Computed values

bare Mo(110) vs. the (0001) face of β-Si₃N₄ with 6.0 OH and 6.0 NH per nm², initial uptake of MoOF4 with no inhibitor, under 10 Pa of precursor by transition-state theory on rev-vdW-DF2//r2SCAN+rVV10 (no better than guessing on published processes) (remark: this method missed its lab check on sticking probabilities; first steps on ideal surfaces, not a film's selectivity; the slab has a lower form; this approach missed its lab check on selectivity; uptake on Mo(110) may be too high; uptake on hydroxylated Si3N4 is rough) => log10 of the uptake rate on Mo(110) over that on hydroxylated Si3N4 (250 °C) 6.5, log10 of the uptake rate on Mo(110) over that on hydroxylated Si3N4 (400 °C) 5.9, log10 of the uptake rate on Mo(110) over that on hydroxylated Si3N4 (550 °C) 5.4